Simulation summary

Compound  Space group  Case  Method  Remark  Electronic density of states near the Fermi level (within about 0.4 eV) [states/eV per atom]
monoclinic TiMo₃S₅Se₃  Cm, #8  substitutional antimony impurity at the selenium site (site 2 of 3), 1 in every 6 substituted  r2SCAN  -  0.485
hexagonal IrAl₃  P6₃/mmc, #194  substitutional cadmium impurity at the iridium site, 25% Cd substitution  r2SCAN  doubtful: the cells may differ in a second way, such as a distortion that only some of them made, so their differences needn't come from the stated change  0.236